Simulation summary

rev-vdW-DF2//r²SCAN+rVV10 run on niobium (110) surface, bare before adsorption, with 1.1 × 10¹⁴ H atoms/cm² adsorbed, 0.92 nm² slab cell (remark: r2SCAN+rVV10 missed its lab check on level shifts) finished: WF = 4.70 eV, Δφ vs. the unmodified surface = -0.02 eV